DFT results

tetragonal W4MoO12 [I4/mmm, #139] by r²SCAN -> cell parameter a 7.573 angstrom, lattice constant c 7.248 angstrom
NbCrN [P4/nmm], neutral N vacancy, 24-atom cell by AM05 -> near-Fermi-level density of states (DOS, window half-width ≈ 0.4 eV) 0.476 states/eV per atom